We ran SevenNet-0 (machine-learned potential) on MoW₅ (P3̄m1) and found that its formation energy is -0.02 eV per atom. We ran PET-MAD-S 1.6 (machine-learned potential) on ordered AuIn₀.₅Ga₀.₅O₂ (P6̄m2) (remark: without LO-TO splitting) and found that its highest zone-center phonon frequency is 677 cm⁻¹. We ran PBEsol+D3 on ZnSb2Se (R3m) (remark: without LO-TO splitting) and found that its highest zone-center phonon frequency is 233 cm⁻¹. We ran HSE06+D3(BJ) on InSbS₃ (Cmc2₁) (at the lattice parameters of InAsS₃) (remark: without LO-TO splitting) and found that its highest zone-center phonon frequency is 361 cm⁻¹. We ran HSE06 hybrid DFT on ordered K₀.₅Na₁.₅N₂Cl (Cm) and found that its theoretical band gap is 0.00 eV. We ran PET-OMat-S (machine-learned potential) on Mg2PdGa3 (Pmm2) and found that its lowest optical phonon at the zone centre (negative if imaginary) is 34.08 cm⁻¹. We ran r2SCAN meta-GGA on MgCaS₂ (Cmcm) and found that its mean electron effective mass is 0.57 electron masses. We ran r2SCAN+rVV10 on AlPdF₆ (C2/m) and found that its theoretical band gap is 0.00 eV. When Pt₃Co (R3̄m) is calculated with OFR2, the density of states within about 0.2 eV of the Fermi level is 1.095 states/eV per atom, the mean Fermi velocity is 4.173 10⁵ m/s, the spin polarisation near the Fermi level is -19.34 % and the largest spin moment on one atom is 2.032 μB. In the lab, Pt3Co (L1_2 ordered, Pm-3m) shows an ordered moment of 1.64 μB (for Co, bulk, chemically ordered, polarized neutron scattering). When Sn₂VTa (I4mm) is calculated with GGA-PBEsol, the volume is 20.3 Å³ per atom. When cadmium stannate (Pbam) ((100) plane strained biaxially by +1.2%) is calculated with HSE06 hybrid DFT, the lowest optical phonon at the zone centre (negative if imaginary) is 72.86 cm⁻¹. When YLiTe₂ (R3m) is calculated with HSE06+D3(BJ) (remark: doubtful), the mean electron effective mass is 2.42 electron masses. When Ti₄Sc₂C₃ (C2/m) is calculated with r2SCAN meta-GGA, the density is 4.033 g/cm³, the mean distance to the nearest neighbour is 2.136 Å, the lattice constant a is 5.464 Å, the lattice constant b is 9.448 Å, the lattice constant c is 5.375 Å and the β of the conventional cell is 109.6 °. When NiMg₂O₃ (Immm) is calculated with PBE0-1/3, the largest spin moment on one atom is 1.757 μB. We ran GGA-PBEsol on Hf₄SbC₂As (P6̄m2) and found that its formation energy is -0.94 eV per atom. When MgYB₄ (P6/mmm) (superlattice with a 1 + 1 repeat) is calculated with r2SCAN meta-GGA, the density is 3.989 g/cm³, the mean distance to the nearest neighbour is 2.098 Å, the lattice constant a is 3.192 Å, the lattice constant c is 7.381 Å, the mean distance from Y to its 12 nearest neighbours is 2.674 Å and the mean distance from Mg to its 12 nearest neighbours is 2.544 Å. We ran HISS on SnCoMnTi (F4̄3m) (remark: without LO-TO splitting) and found that its highest zone-center phonon frequency is 305 cm⁻¹. When Nb₂CuS₅O (P1) (+4.5% strain applied along the [010] axis) is calculated with r2SCAN+rVV10, the density of states within about 0.2 eV of the Fermi level is 0.297 states/eV per atom, the energy relative to the unstrained cell is 6.522 meV/atom and the uniaxial stress, positive in tension is 2.203 GPa. When CoIr₅ (P4/mmm) is calculated with HISS, the volume is 13.8 Å³ per atom. When GaTi₃B (Pm3̄m) is calculated with PET-MAD-S 1.6 (machine-learned potential), the highest zone-centre vibration of the computed cell is 686.8 cm⁻¹. We ran DD-r2SCANH on ordered Mg₀.₅Cd₀.₅S₀.₅Te₀.₅ (R3m) ((0001) plane strained biaxially by +2%) and found that its theoretical band gap is 2.17 eV. We ran rVV10 on tin telluride (R3̄m) ((0001) plane strained biaxially by +1.5%) and found that its energy relative to the unstrained cell is 2.971 meV/atom and its mean in-plane stress, positive in tension is 0.901 GPa. When Pb₂TlRbCl₆ (R3) is calculated with HSE06 hybrid DFT (remark: without LO-TO splitting), the highest zone-center phonon frequency is 234 cm⁻¹. When HfO2 (P42/nmc) (-2.4% biaxial strain in the (100) plane) is calculated with r2SCAN meta-GGA, the energy relative to the unstrained cell is 13.15 meV/atom and the mean in-plane stress, positive in tension is -8.324 GPa.